At the mBEEF level, Sc4Pb2BaO9 [R-3m, rhombohedral] shows a theoretical Eg of 2.5 eV.
According to r2SCAN, Pd5CrTe [P4/mmm, tetragonal] (under an applied pressure of 8 GPa) has a theoretical Eg of 0.0 eV.